At the G0W0@ωB97X-D3(BJ)//ωB97X-D3(BJ) level, gaseous As(OEt)2 (name: diethoxoarsenic) (remark: not checked against measurements) shows an IE of occupied level 7, numbered from the top with degenerate levels merged of 11.8 eV, an IE of occupied level 8, numbered from the top with degenerate levels merged of 12.9 eV, an IE of occupied level 9, numbered from the top with degenerate levels merged of 13.2 eV, an IE of occupied level 10, numbered from the top with degenerate levels merged of 13.7 eV, an IE of occupied level 11, numbered from the top with degenerate levels merged of 14.3 eV and an IE of occupied level 12, numbered from the top with degenerate levels merged of 14.3 eV. According to G0W0@ωB97X-D3(BJ)//ωB97X-D3(BJ), gaseous ZrCl3(OPh) (name: trichloro(phenoxo)zirconium) (remark: not checked against measurements) has an IE of occupied level 7, numbered from the top with degenerate levels merged of 12.4 eV, an IE of occupied level 8, numbered from the top with degenerate levels merged of 12.7 eV, an IE of occupied level 9, numbered from the top with degenerate levels merged of 13.0 eV, an IE of occupied level 10, numbered from the top with degenerate levels merged of 13.2 eV, an IE of occupied level 11, numbered from the top with degenerate levels merged of 13.3 eV and an IE of occupied level 12, numbered from the top with degenerate levels merged of 13.4 eV. According to G0W0@ωB97X-D3(BJ)//ωB97X-D3(BJ), gaseous TaOCl2 (name: dichlorooxotantalum) (remark: not checked against measurements) has an IE of occupied level 7, numbered from the top with degenerate levels merged of 13.6 eV, an IE of occupied level 8, numbered from the top with degenerate levels merged of 14.1 eV, an IE of occupied level 9, numbered from the top with degenerate levels merged of 14.5 eV, an IE of occupied level 10, numbered from the top with degenerate levels merged of 25.3 eV and an IE of occupied level 11, numbered from the top with degenerate levels merged of 28.1 eV. According to G0W0@ωB97X-D3(BJ)//ωB97X-D3(BJ), gaseous Pt(OH)(acac) (name: (acetylacetonato)(hydroxo)platinum) (remark: not checked against measurements) has an IE of occupied level 7, numbered from the top with degenerate levels merged of 12.1 eV, an IE of occupied level 8, numbered from the top with degenerate levels merged of 12.7 eV, an IE of occupied level 9, numbered from the top with degenerate levels merged of 13.3 eV, an IE of occupied level 10, numbered from the top with degenerate levels merged of 13.8 eV, an IE of occupied level 11, numbered from the top with degenerate levels merged of 14.2 eV and an IE of occupied level 12, numbered from the top with degenerate levels merged of 14.7 eV. According to G0W0@ωB97X-D3(BJ)//ωB97X-D3(BJ), gaseous Rh(Me-amd)(cod) (name: (1,5-cyclooctadiene)(N,N'-dimethylacetamidinato)rhodium) (remark: not checked against measurements) has an IE of occupied level 7, numbered from the top with degenerate levels merged of 10.4 eV, an IE of occupied level 8, numbered from the top with degenerate levels merged of 10.9 eV, an IE of occupied level 9, numbered from the top with degenerate levels merged of 11.2 eV, an IE of occupied level 10, numbered from the top with degenerate levels merged of 11.6 eV, an IE of occupied level 11, numbered from the top with degenerate levels merged of 12.2 eV and an IE of occupied level 12, numbered from the top with degenerate levels merged of 12.3 eV. According to G0W0@ωB97X-D3(BJ)//ωB97X-D3(BJ), gaseous RhHCl (name: chlorohydridorhodium) (remark: not checked against measurements) has an IE of occupied level 7, numbered from the top with degenerate levels merged of 11.6 eV, an IE of occupied level 8, numbered from the top with degenerate levels merged of 11.8 eV, an IE of occupied level 9, numbered from the top with degenerate levels merged of 11.9 eV, an IE of occupied level 10, numbered from the top with degenerate levels merged of 12.3 eV, an IE of occupied level 11, numbered from the top with degenerate levels merged of 12.7 eV and an IE of occupied level 12, numbered from the top with degenerate levels merged of 13.0 eV.